Task: estimate the HLE16 result for sodium tin bromide (Cmc2<sub>1</sub>, #36) (remark: doubtful).
Answer: directionally averaged hole effective mass (harmonic mean) 2.437 m_0

Q: What does mBJ give for ordered Mg$_{0.8}$Zn$_{0.2}$Te (I$\bar{4}$m2)?
A: The directionally averaged hole effective mass (harmonic mean) is 0.565 m_0.

Q: What does r2SCAN meta-GGA give for ordered Ba$_{2}$Sn$_{0.5}$Ge$_{0.5}$Se$_{0.5}$S$_{3.5}$ (P1) (remark: doubtful)?
A: The directionally averaged hole effective mass (harmonic mean) is 0.618 m_0.

Q: What does r2SCAN+D3(BJ)-ATM give for Mg4SnZnO6 (C2/m)?
A: The directionally averaged hole effective mass (harmonic mean) is 1.964 m_0.

Q: What does MVS give for ordered CaCu$_{2}$Te$_{1.5}$Se$_{0.5}$ (Cm)?
A: The directionally averaged hole effective mass (harmonic mean) is 0.378 m_0.

Task: estimate the DFT-LDA result for LiLa$_{2}$AuO$_{2}$Se$_{2}$ (P$\bar{4}$m2).
Answer: directionally averaged hole effective mass (harmonic mean) 0.442 m_0, polycrystalline shear modulus in the Voigt-Reuss-Hill approximation 36.34 GPa, Hill-averaged Young's modulus 94.99 GPa, C$_{11}$ 159.0 GPa and C$_{12}$ 55.76 GPa

Q: What does r2SCAN meta-GGA give for the potassium lithium titanium telluride K$_{2}$Li$_{2}$TiTe$_{4}$ (C222)?
A: The directionally averaged hole effective mass (harmonic mean) is 0.639 m_0.

Q: What does r2SCAN meta-GGA give for the magnesium indium niobium oxide Mg$_{2}$InNbO$_{6}$ (R3)?
A: The directionally averaged hole effective mass (harmonic mean) is 1.834 m_0, the polycrystalline shear modulus in the Voigt-Reuss-Hill approximation is 82.37 GPa, the Hill-averaged Young's modulus is 211.8 GPa, the C$_{11}$ is 293.4 GPa and the C$_{12}$ is 125.6 GPa.